Calculated properties

At the HSE06 level, K substituting for Ga in wurtzite GaN in P63mc, #186 (charge +1, spin 3/2, about Cs symmetry, nucleus: N with 3 Ga at 1.94 to 1.96 Å and 1 K at 2.36 Å, with the most spin, mean of 3 alike) (remark: a state with opposed spins is lower; the ground state is unsure) shows an a_iso(¹⁴N) of 10.1 MHz, an axial part b of the ¹⁴N hyperfine interaction (A∥ = a_iso + 2b) of 13.0 MHz, a ¹⁴N NQCC of 4.09 MHz, an electric field gradient asymmetry parameter of 0.03, an integrated spin magnetization in the atom's Voronoi volume of 0.826 electrons and a PAW-sphere s spin population of the atom of 0.021 electrons.

According to r2SCAN on HSE06 geometries, Li on Al's site next to a vacancy of N in wurtzite AlN in P63mc (charge -2, spin 1/2, about Cs symmetry, nucleus: N with 4 Al at 1.88 to 1.92 Å, 1.92 Å from the atom with the most spin, mean of 2 alike) (remark: in a test radical the isotropic part was over 25% off the all-electron value) has an a_iso(¹⁴N) of 16.5 MHz and an axial part b of the ¹⁴N hyperfine interaction (A∥ = a_iso + 2b) of 1.25 MHz.

According to HSE06, Bi substituting for Si in beta-N4Si3 (charge 0, spin 1/2, about Cs symmetry, nucleus: N with 2 Si at 1.67 to 1.69 Å and 1 Bi at 2.11 Å, with the most spin, mean of 2 alike) (remark: this charge is never the stable one) has an a_iso(¹⁴N) of 57.7 MHz, an axial part b of the ¹⁴N hyperfine interaction (A∥ = a_iso + 2b) of 12.2 MHz, a ¹⁴N NQCC of -2.36 MHz, an electric field gradient asymmetry parameter of 0.54, an integrated spin magnetization in the atom's Voronoi volume of 0.223 electrons and a PAW-sphere s spin population of the atom of 0.021 electrons.

At the r2SCAN on HSE06 geometries level, Al on B's site next to B on N's site in h-BN in P63/mmc (at the measured lattice, charge -1, spin 1/2, about Cs symmetry, nucleus: N with 3 B at 1.43 to 1.47 Å, 2.51 Å from the atom with the most spin, mean of 2 alike) (remark: in a test radical the isotropic part was over 25% off the all-electron value) shows an a_iso(¹⁴N) of 11.8 MHz and an axial part b of the ¹⁴N hyperfine interaction (A∥ = a_iso + 2b) of 2.04 MHz.